Simulation summary

HISS gives a film with its surfaces parallel to the (11-20) planes of CuKCl2 (about 10 Å thick (on the ordered crystal's own axes), with Rb for the outermost K) an electron affinity χ of 1.49 eV.
HSE12s predicts that the AlAuLa (100) surface [Imm2] (4.6 Å film) (remark: doubtful: it includes the strain energy of another functional's geometry) has a specific surface energy of 1.19 J m-2.
optB86b-vdW gives the V3Si2 (100) surface [P4/mbm] (12.6 Å film) (remark: doubtful: it includes the strain energy of another functional's geometry) a specific surface energy of 2.84 J m-2.
DFT-HSE06 predicts that an arsenic atom occupying a phosphorus lattice site (next to 3 Ir and 6 Mg) in IrMgP [P-62m] (11.1% As) has an electronic density of states near the Fermi level (within about 0.4 eV) of 0.161 states/eV per atom.
HLE16 predicts that IrAsSe [P213] has a median energy of optical excitations of 3.095 eV.
DFT-r2SCAN predicts that Ge4C [P-1] has a lattice constant a of 3.686 Å, a lattice parameter b of 5.278 Å and a length of lattice vector c of 9.781 Å.
BEEF-vdW gives the (100) surface of ZrTiPd [P4/nmm] (7.9 Å film) a specific surface energy of 1.96 J m-2.
DFT-r2SCAN gives the TaHfSi (001) surface [I4/mmm] (7.2 Å film) an electronic density of states near the Fermi level (within about 0.2 eV) of 0.547 states/eV per atom.
HISS predicts that a film with its surfaces parallel to the (100) planes of TaMg2N3 (about 10 Å thick ({11-20} on the underlying hexagonal axes), with Zn for the outermost Mg) has an ionization energy of 7.01 eV.
PET-OMAD-S (machine-learned potential) gives a selenium atom occupying a phosphorus lattice site (site 5 of 5) in Ga5InP5As [Cm] (1 in 15) an energy of substitution of 0.11 eV.
DFT (LDA) gives GaAlFeTa6 [P-6] an electronic density of states near the Fermi level (within about 0.4 eV) of 0.608 states/eV per atom.
DFT-HSE06 predicts that an antimony atom occupying a tantalum lattice site in a sheet of W2TaS4Se2 (1 in 5) has an electronic density of states near the Fermi level (within about 0.4 eV) of 0.153 states/eV per atom.
BEEF-vdW gives the MoNaKO2F4 (100) surface [P4/nmm] (12.0 Å film) (remark: doubtful: it includes the strain energy of another functional's geometry) a specific surface energy of 0.21 J m-2.
HSE06+D3(BJ) gives a free-standing 2D crystal of Zr2Hf3S5Se5 [Cm] (1 layer) (remark: doubtful: it includes the strain energy of another functional's geometry) a heat of formation of -1.55 eV atom⁻¹.
SevenNet-0 (machine-learned potential) predicts that Ni8Zr [I4/mmm] has a bulk modulus K of 176 GPa.
DFT-HSE06 predicts that a tungsten atom occupying a hafnium lattice site (15-fold site) in AlHf3N [Cmcm] (1 in 18) has an electronic density of states near the Fermi level (within about 0.4 eV) of 0.339 states/eV per atom.
DFT-r2SCAN gives a neutral vacancy on the zinc sublattice (site 1 of 2) in ZnMgO2 [P-421m] (32-atom cell, from the pure elements) (remark: doubtful) an E_f of 6.20 eV.
DFT-HSE06 gives a neutral interstitial argon atom in Al4CoRh2 [P4/mmm] (28-atom cell) an electronic density of states near the Fermi level (within about 0.4 eV) of 0.207 states/eV per atom.
r²SCAN-L predicts that Al4CuNi2 [R-3m] (remark: doubtful: it includes the strain energy of another functional's geometry) has a heat of formation of -0.48 eV atom⁻¹.
DFT-HSE06 gives the (11-20) surface of CsGeSbBr6 [P312] (7.2 Å film) an ionization energy of 6.73 eV.
DFT-r2SCAN predicts that a neutral vacancy on the copper sublattice in Cu3IrMg2 [R-3m] (24-atom cell) has a mean radial displacement of the defect's first coordination shell (positive outward) of -0.044 Å and a largest displacement of a host atom of 0.069 Å.
DFT-r2SCAN predicts that the InPd2SrSi (100) surface [P4/nmm] (6.5 Å film) has an electron work function of 3.65 eV.
DFT (LDA) predicts that the HgCsBrI2 (010) surface [P21/m] (13.4 Å film) has an ionization energy of 6.24 eV.
DFT-r2SCAN gives Zr4Cr2Ti5Mn [Amm2] (remark: doubtful: it includes the strain energy of another functional's geometry) a formation energy referenced to the P63/mmc phases of Zr2CrMn3 and Zr2CrTi3 of 25.38 meV/atom.